With PET-OMat-S (machine-learned potential), we obtain for hexagonal CuCsI$_{3}$ (P6$_{3}$/mmc) a lowest Γ-point phonon frequency excluding acoustic modes (imaginary reported as negative) of -36.87 cm⁻¹. Calculations on trigonal MnCr$_{2}$P$_{3}$ (P-3m1) with SevenNet-0 (machine-learned potential) (remark: doubtful: it relaxed to a cell whose proportions differ from the given one's by over 8%; without LO-TO splitting) yield a highest-frequency Γ mode without LO–TO splitting of 456 cm⁻¹.